## TaSn2 (No. 140), Al-for-Sn substitution (AlSn), substituted fraction x = 1/16
DFT (PBEsol) results
DOS within ~0.4 eV of E_F: 0.527 states/eV per atom

## Co2Pt2Ni4SiGe3 (No. 107)
r2SCAN meta-GGA results
calculated density: 10.89 g/cc
average nearest-neighbor distance: 2.335 Å
lattice parameter a: 4.977 Å
unit cell dimension c: 12.18 Å
average distance from Ge to its 9 nearest neighbors: 2.451 Å
average distance from Si to its 9 nearest neighbors: 2.431 Å